DFT results

p(2×2)-reconstructed Si(100) (initially bare, buckled dimers) after an uptake of 13.5 F atoms nm⁻², one impact of a neutral 15 eV Ar atom, incident along the normal, aimed at a point 0.1 Å from the highest atom, which is F, on a line that passes 0.10 Å from F 1.0 Å above the top and 1.01 Å from Si 0.2 Å below the top, slab at 0 K, at the moment of the greatest force on the projectile by r2SCAN molecular dynamics (remark: the total energy wasn't well conserved; one trajectory, not a mean) → kinetic energy of the projectile 6.22 eV